First-principles data

CNTi2 (space group R-3m, no. 166), neutral vacant titanium site, 28-atom supercell | PBEsol | average DOS within approximately ±0.4 eV of the Fermi level: 0.215 states/eV per atom
Pb2SeTe (space group R-3m), (11-20) surface, 8.9 Å film | LAK | EA: 3.56 eV
hcp Tc (space group P63/mmc), (10-10) surface, 7.1 Å film | rev-vdW-DF2 (remark: doubtful: it includes the strain energy of another functional's geometry) | surface formation energy: 2.89 J/m^2
O2Si (space group P6_322, no. 182), neutral vacant oxygen site (site 2 of 2), 36-atom supercell | PBE | mean outward NN displacement Δr around the defect: -0.357 Å | max. displacement of host atoms: 0.357 Å
ordered W0.5Mo1.5N (space group Imm2, no. 44), (010) slab, t_film = 4.2 Å | PBE | surface formation energy: 1.95 J/m^2
CSi5 (space group C2/m, no. 12) | r²SCAN | average DOS within approximately ±0.4 eV of the Fermi level: 0.120 states/eV per atom
Rb2Li2SeS (space group P21/m), neutral Se vacancy, 24-atom cell, from the pure elements | PBE+D3 (remark: doubtful: it includes the strain energy of another functional's geometry) | defect formation energy: 4.76 eV
ordered In0.5Ga0.5As0.5Sb0.5 (space group R3m, no. 160), neutral vacant gallium site, 28-atom supercell, referenced to the pure elements | PBE | defect formation energy: 2.42 eV